With r²SCAN, we obtain for tetragonal Si3 W5 (space group I4/mcm) (W5Si3-type structure, in tension along [110], other stresses relaxed) (remark: past the first instability in r2SCAN) a [001] lateral strain at a longitudinal tensile strain of 12.5% of -2.9 %, a [001] lateral strain at a longitudinal tensile strain of 15% of -3.4 %, a [001] lateral strain at a longitudinal tensile strain of 17.5% of -3.9 % and a [001] lateral strain at a longitudinal tensile strain of 20% of -4.1 %.

With r²SCAN, we obtain for cubic Al3 Sc1 (space group Pm-3m) (L12 structure, under a constant hydrostatic pressure of 8 GPa, in tension along [100], other stresses relaxed, stress and strain counted from the hydrostatic state) (remark: past the first instability in r2SCAN) a [010] lateral strain at a longitudinal tensile strain of 17.5% of -2.8 %, a [010] lateral strain at a longitudinal tensile strain of 20% of -3.1 %, a [010] lateral strain at a longitudinal tensile strain of 22.5% of -3.3 %, a [010] lateral strain at a longitudinal tensile strain of 25% of -3.5 %, a [010] lateral strain at a longitudinal tensile strain of 27.5% of -3.8 % and a [010] lateral strain at a longitudinal tensile strain of 30% of -4.1 %.

Calculations on cubic C1 Hf1 (space group Fm-3m) (in tension along [111], other stresses relaxed) with r²SCAN yield a [1-10] lateral strain at a longitudinal tensile strain of 15% of -2.0 %.

With r²SCAN, we obtain for cubic O3 Y2 (space group Ia-3) (bixbyite-type structure, in tension along [100], other stresses relaxed) a [010] lateral strain at a longitudinal tensile strain of 15% of -4.2 % and a [010] lateral strain at a longitudinal tensile strain of 17.5% of -4.8 %.